Relaxed structures from a DFT study of atomic N adsorbed on Ir(211) precovered with 3.7 CHC per nm²

They can include metastable forms and reference structures, such as a clean host or a free molecule. Learned potentials proposed many of the starting structures, and made any amorphous part.

A slab (C8H4Ir72N), relaxed in rev-vdW-DF2 with the first 36 atoms held:
85
Lattice="10.5678 0 0 -2.1136 10.3543 0 0 0 25" pbc="T T F"
Ir 9.511 0.863 6
Ir 7.397 2.589 6
Ir 5.284 4.314 6
Ir 3.17 6.04 6
Ir 1.057 7.766 6
Ir -1.057 9.492 6
Ir 3.523 0 6.788
Ir 1.409 1.726 6.788
Ir -0.705 3.451 6.788
Ir 7.75 5.177 6.788
Ir 5.636 6.903 6.788
Ir 3.523 8.629 6.788
Ir 5.988 0.863 7.575
Ir 3.875 2.589 7.575
Ir 1.761 4.314 7.575
Ir -0.352 6.04 7.575
Ir 8.102 7.766 7.575
Ir 5.988 9.492 7.575
Ir 0 0 8.363
Ir 8.454 1.726 8.363
Ir 6.341 3.451 8.363
Ir 4.227 5.177 8.363
Ir 2.114 6.903 8.363
Ir 0 8.629 8.363
Ir 2.466 0.863 9.151
Ir 0.352 2.589 9.151
Ir 8.806 4.314 9.151
Ir 6.693 6.04 9.151
Ir 4.579 7.766 9.151
Ir 2.466 9.492 9.151
Ir 7.045 0 9.938
Ir 4.932 1.726 9.938
Ir 2.818 3.451 9.938
Ir 0.705 5.177 9.938
Ir -1.409 6.903 9.938
Ir 7.045 8.629 9.938
Ir 9.504 0.855 10.661
Ir 7.388 2.578 10.692
Ir 5.275 4.304 10.654
Ir 3.163 6.029 10.694
Ir 1.046 7.755 10.665
Ir -1.068 9.481 10.698
Ir 1.394 1.714 11.47
Ir 9.838 3.439 11.503
Ir 7.749 5.157 11.483
Ir 5.632 6.893 11.481
Ir 3.516 8.607 11.492
Ir 1.389 10.347 11.462
Ir 6.007 9.505 12.241
Ir 5.985 0.837 12.253
Ir 3.874 2.606 12.262
Ir 1.743 4.321 12.267
Ir -0.333 6.06 12.259
Ir 8.1 7.76 12.296
Ir 10.53 0.025 13.109
Ir 8.47 1.686 13.126
Ir 6.303 3.475 13.087
Ir 4.266 5.161 13.09
Ir 2.093 6.929 13.127
Ir 0.031 8.613 13.103
Ir 0.383 2.591 13.808
Ir 6.701 6.032 13.793
Ir 2.439 9.517 13.797
Ir 2.436 0.843 13.912
Ir 4.522 7.683 14.018
Ir 8.713 4.199 14.072
Ir 4.88 1.68 14.552
C 7.477 2.74 14.6
Ir 2.789 3.415 14.554
C 3.341 6.19 14.609
C -0.856 9.752 14.604
Ir 6.988 0.019 14.667
Ir 0.757 5.174 14.684
Ir -1.388 6.956 14.678
Ir 7.091 8.605 14.665
C 6.737 1.927 15.511
C 2.692 5.291 15.516
N 5.382 8.735 15.519
C -1.567 8.884 15.503
C 9.422 5.063 15.632
C -0.399 5.959 16.315
H 6.803 2.058 16.6
H 2.835 5.379 16.602
H -1.489 9.019 16.59
H -0.174 6.24 17.34

A slab (C8H4Ir72N), relaxed in rev-vdW-DF2 with the first 36 atoms held:
85
Lattice="10.5678 0 0 -2.1136 10.3543 0 0 0 25" pbc="T T F"
Ir 9.511 0.863 6
Ir 7.397 2.589 6
Ir 5.284 4.314 6
Ir 3.17 6.04 6
Ir 1.057 7.766 6
Ir -1.057 9.492 6
Ir 3.523 0 6.788
Ir 1.409 1.726 6.788
Ir -0.705 3.451 6.788
Ir 7.75 5.177 6.788
Ir 5.636 6.903 6.788
Ir 3.523 8.629 6.788
Ir 5.988 0.863 7.575
Ir 3.875 2.589 7.575
Ir 1.761 4.314 7.575
Ir -0.352 6.04 7.575
Ir 8.102 7.766 7.575
Ir 5.988 9.492 7.575
Ir 0 0 8.363
Ir 8.454 1.726 8.363
Ir 6.341 3.451 8.363
Ir 4.227 5.177 8.363
Ir 2.114 6.903 8.363
Ir 0 8.629 8.363
Ir 2.466 0.863 9.151
Ir 0.352 2.589 9.151
Ir 8.806 4.314 9.151
Ir 6.693 6.04 9.151
Ir 4.579 7.766 9.151
Ir 2.466 9.492 9.151
Ir 7.045 0 9.938
Ir 4.932 1.726 9.938
Ir 2.818 3.451 9.938
Ir 0.705 5.177 9.938
Ir -1.409 6.903 9.938
Ir 7.045 8.629 9.938
Ir 9.501 0.859 10.662
Ir 7.397 2.591 10.685
Ir 5.281 4.301 10.655
Ir 3.166 6.022 10.675
Ir 1.053 7.764 10.661
Ir -1.075 9.483 10.678
Ir 1.393 1.705 11.483
Ir 9.85 3.437 11.482
Ir 7.748 5.168 11.469
Ir 5.625 6.887 11.495
Ir 3.518 8.608 11.499
Ir 1.391 10.344 11.481
Ir 1.753 4.312 12.246
Ir 5.989 9.516 12.242
Ir 5.982 0.834 12.255
Ir 3.892 2.586 12.263
Ir -0.362 6.026 12.269
Ir 8.088 7.762 12.267
Ir 10.519 0.012 13.102
Ir 8.475 1.701 13.13
Ir 6.321 3.479 13.098
Ir 4.258 5.14 13.081
Ir 2.116 6.891 13.115
Ir -0.012 8.625 13.105
Ir 0.358 2.622 13.811
Ir 6.736 6.022 13.801
Ir 2.406 0.871 13.941
Ir 8.774 4.267 13.905
Ir 2.412 9.479 13.948
Ir 4.546 7.662 14.04
Ir 2.768 3.41 14.545
Ir 4.89 1.678 14.552
C 7.556 2.825 14.617
C 3.393 6.134 14.623
C 1.244 7.99 14.625
C -0.927 9.792 14.62
Ir 6.984 0.035 14.664
Ir 0.722 5.194 14.671
Ir -1.382 6.944 14.683
Ir 7.075 8.583 14.658
C 6.777 1.975 15.476
C 2.693 5.248 15.518
C 0.531 7.102 15.533
N 5.373 8.752 15.526
C -1.63 8.895 15.509
H 6.81 2.087 16.57
H 2.818 5.333 16.607
H 0.642 7.23 16.621
H -1.562 9.026 16.599

A slab (C8H4Ir72N), relaxed in rev-vdW-DF2 with the first 36 atoms held:
85
Lattice="10.5678 0 0 -2.1136 10.3543 0 0 0 25" pbc="T T F"
Ir 9.511 0.863 6
Ir 7.397 2.589 6
Ir 5.284 4.314 6
Ir 3.17 6.04 6
Ir 1.057 7.766 6
Ir -1.057 9.492 6
Ir 3.523 0 6.788
Ir 1.409 1.726 6.788
Ir -0.705 3.451 6.788
Ir 7.75 5.177 6.788
Ir 5.636 6.903 6.788
Ir 3.523 8.629 6.788
Ir 5.988 0.863 7.575
Ir 3.875 2.589 7.575
Ir 1.761 4.314 7.575
Ir -0.352 6.04 7.575
Ir 8.102 7.766 7.575
Ir 5.988 9.492 7.575
Ir 0 0 8.363
Ir 8.454 1.726 8.363
Ir 6.341 3.451 8.363
Ir 4.227 5.177 8.363
Ir 2.114 6.903 8.363
Ir 0 8.629 8.363
Ir 2.466 0.863 9.151
Ir 0.352 2.589 9.151
Ir 8.806 4.314 9.151
Ir 6.693 6.04 9.151
Ir 4.579 7.766 9.151
Ir 2.466 9.492 9.151
Ir 7.045 0 9.938
Ir 4.932 1.726 9.938
Ir 2.818 3.451 9.938
Ir 0.705 5.177 9.938
Ir -1.409 6.903 9.938
Ir 7.045 8.629 9.938
Ir 9.503 0.859 10.664
Ir 7.39 2.579 10.695
Ir 5.274 4.303 10.653
Ir 3.158 6.028 10.694
Ir 1.042 7.752 10.667
Ir -1.067 9.482 10.7
Ir 1.395 1.715 11.474
Ir 9.832 3.441 11.506
Ir 7.745 5.159 11.47
Ir 5.626 6.897 11.473
Ir 3.514 8.611 11.491
Ir 1.392 10.349 11.46
Ir 6.003 9.518 12.24
Ir 5.987 0.843 12.255
Ir 3.884 2.603 12.258
Ir 1.731 4.312 12.271
Ir -0.334 6.052 12.271
Ir 8.091 7.765 12.276
Ir 10.528 0.024 13.115
Ir 8.474 1.711 13.138
Ir 6.309 3.479 13.092
Ir 4.257 5.162 13.086
Ir 2.092 6.933 13.125
Ir 0.018 8.604 13.108
Ir 0.382 2.586 13.818
Ir 6.671 6.042 13.769
Ir 2.431 9.518 13.797
Ir 2.427 0.823 13.922
Ir 4.509 7.69 14.018
Ir 8.712 4.253 14.091
Ir 2.807 3.391 14.548
Ir 4.881 1.681 14.552
C 7.493 2.749 14.609
C 3.336 6.191 14.608
Ir 9.086 6.909 14.625
C -0.866 9.713 14.615
Ir 6.983 0.027 14.667
Ir 0.8 5.128 14.674
Ir 7.064 8.618 14.655
C 6.738 1.937 15.512
C 2.724 5.264 15.511
N 5.366 8.745 15.528
C -1.593 8.849 15.504
C -0.616 5.334 15.893
C 8.595 5.264 15.955
H 6.796 2.055 16.603
H 2.849 5.339 16.599
H -1.528 8.967 16.595
H 7.859 5.171 16.751

A slab (C8H4Ir72), relaxed in rev-vdW-DF2 with the first 36 atoms held:
84
Lattice="10.5678 0 0 -2.1136 10.3543 0 0 0 25" pbc="T T F"
Ir 9.511 0.863 6
Ir 7.397 2.589 6
Ir 5.284 4.314 6
Ir 3.17 6.04 6
Ir 1.057 7.766 6
Ir -1.057 9.492 6
Ir 3.523 0 6.788
Ir 1.409 1.726 6.788
Ir -0.705 3.451 6.788
Ir 7.75 5.177 6.788
Ir 5.636 6.903 6.788
Ir 3.523 8.629 6.788
Ir 5.988 0.863 7.575
Ir 3.875 2.589 7.575
Ir 1.761 4.314 7.575
Ir -0.352 6.04 7.575
Ir 8.102 7.766 7.575
Ir 5.988 9.492 7.575
Ir 0 0 8.363
Ir 8.454 1.726 8.363
Ir 6.341 3.451 8.363
Ir 4.227 5.177 8.363
Ir 2.114 6.903 8.363
Ir 0 8.629 8.363
Ir 2.466 0.863 9.151
Ir 0.352 2.589 9.151
Ir 8.806 4.314 9.151
Ir 6.693 6.04 9.151
Ir 4.579 7.766 9.151
Ir 2.466 9.492 9.151
Ir 7.045 0 9.938
Ir 4.932 1.726 9.938
Ir 2.818 3.451 9.938
Ir 0.705 5.177 9.938
Ir -1.409 6.903 9.938
Ir 7.045 8.629 9.938
Ir 9.498 0.855 10.662
Ir 7.399 2.59 10.685
Ir 5.279 4.3 10.662
Ir 3.165 6.021 10.678
Ir 1.053 7.761 10.665
Ir -1.075 9.482 10.679
Ir 1.394 1.706 11.482
Ir 9.852 3.441 11.482
Ir 7.742 5.164 11.482
Ir 5.62 6.884 11.483
Ir 3.512 8.607 11.492
Ir 1.391 10.34 11.492
Ir 5.977 0.849 12.234
Ir 1.756 4.316 12.25
Ir 8.104 7.761 12.25
Ir 3.892 2.584 12.27
Ir -0.366 6.023 12.269
Ir 5.981 9.507 12.27
Ir 10.531 0.021 13.081
Ir 8.483 1.71 13.118
Ir 6.32 3.477 13.118
Ir 4.255 5.145 13.081
Ir 2.114 6.891 13.117
Ir -0.011 8.627 13.117
Ir 0.358 2.62 13.811
Ir 6.723 6.052 13.81
Ir 8.761 4.259 13.921
Ir 2.397 0.858 13.961
Ir 4.588 7.697 13.962
Ir 2.448 9.47 13.968
Ir 2.767 3.416 14.545
Ir 7.02 8.572 14.545
Ir 4.899 1.656 14.556
C 7.549 2.773 14.621
C 3.43 6.182 14.63
C 1.244 7.995 14.627
C -0.969 9.775 14.629
Ir 4.869 10.308 14.556
Ir 0.732 5.199 14.672
Ir -1.393 6.935 14.672
C 6.813 1.874 15.47
C 2.717 5.275 15.501
C 0.521 7.109 15.532
C -1.716 8.896 15.5
H 6.873 1.949 16.566
H 2.837 5.343 16.593
H 0.626 7.236 16.62
H -1.674 9.029 16.591
